First-principles data

At the mBJ level, Pb3SnTi2O9 (Cmmm) (remark: doubtful) shows an electron effective mass m* of 2.62 m_0.
According to DFT-r2SCAN, cubic perovskite LaAlO₃ (-3% [111] uniaxial strain) has a calculated minimum direct band gap of 3.945 eV. Experimentally, unstrained LaAlO3 (perovskite, R-3c) has a band gap of 5.6 eV.
At the PBE+D3(BJ) level, Au2ClI (Amm2) shows a lowest Γ-point phonon frequency excluding acoustic modes (imaginary reported as negative) of 54.55 cm^-1.
According to HSE06@PBE, GeSi₁₁ (#8) (biaxial ε_∥ = -1.6%, (001) plane) has a calculated minimum direct band gap of 1.291 eV.